Computed values

single interstitial Na atom in a-Zr2Al2O7, charge +1, Fermi level at the gap centre, ⟨lowest-energy site⟩ averaged over the simulation cells by PBEsol on r2SCAN geometries (remark: not checked against measurements; a learned potential made the glass) => heat of solution relative to bulk Na -1.25 eV, formation energy with μ_Na set to the energy of an isolated Na atom -2.40 eV
HfN (Fm-3m), Al on Hf's site by r2SCAN (remark: not checked against measurements) => E_sol(Al), μ_Al = E_bulk(Al), μ_Hf = E_bulk(Hf) 2.10 eV
single interstitial Ru atom in a-Zn2SiO4, charge +4, Fermi level at the gap centre, ⟨lowest-energy site⟩ averaged over the simulation cells by r2SCAN+rVV10 on r2SCAN geometries (remark: not checked against measurements; a learned potential made the glass) => heat of solution relative to bulk Ru 3.16 eV, formation energy with μ_Ru set to the energy of an isolated Ru atom -3.51 eV
vitreous Al2SiO5, one H2 molecule, site of lowest insertion energy in one supercell, nearest atom of the unperturbed glass 2.56 Å from its center, tightest contact H–O 2.24 Å by rev-vdW-DF2 on r2SCAN+rVV10 geometries (remark: not checked against measurements; a learned potential made the glass) => gas insertion energy E_ins (w.r.t. the free gas, negative for binding) -0.02 eV